Simulation summary

PBEsol predicts that the (001) bcc In surface (5.7 Å film) has a work function of 3.94 eV. Measurements on In (I4/mmm) find a work function of 4.2 eV (clean surface in vacuum). PBE gives the (100) surface of PtPdGe2 in Pmn21 (3.6 Å film) a work function of 4.84 eV. PBEsol gives the (001) Cu2Sb-type MnAlGe surface (5.8 Å film) a work function of 4.72 eV. PBE gives the (110) HfTiN2 surface in P4/mmm (8.7 Å film) a work function of 2.24 eV. optB88-vdW gives a (100) film of WNb (about 10 Å thick, with Re for the outermost Nb) a work function of 4.50 eV. r2SCAN predicts that an ultrathin sheet of Nb2CS2 has a work function of 5.66 eV. r2SCAN gives the (001) Cu2MnSn surface in Cmcm (8.6 Å film) a work function of 4.34 eV. PBE predicts that the (110) B2 CoFe surface in Pm-3m (10.0 Å film) has a work function of 4.85 eV. PBEsol gives the (10-10) CoNi2Al3 surface in P-3m1 (7.0 Å film) a work function of 4.49 eV. PBE gives the (010) surface of YbBiSb in Amm2 (9.1 Å film) a work function of 3.66 eV. PBEsol predicts that a (10-10) film of PdAuSn2 (about 15 Å thick, with Sb for the outermost Sn) has a work function of 4.71 eV. PBEsol gives the (010) MgAl4 surface in P-1 (9.4 Å film) a work function of 4.09 eV. PBE predicts that the (100) NbNiAl2 surface in I-4m2 (5.7 Å film) has a work function of 4.21 eV. PBE gives the (001) NbW2Si6 surface in C2/m (13.5 Å film) a work function of 4.23 eV. PW91 gives tellurium on the sulfur site in a sheet of NbS2 (1 in 24) (remark: doubtful) a work function of 5.13 eV. PBE+D3(BJ) gives a sheet of TiSeTe in P3m1 (5 layers) (remark: doubtful) a work function of 4.76 eV.